When CdInS2Br (C2/m) is calculated with HSE06@PBE, the calculated smallest direct gap is 2.293 eV.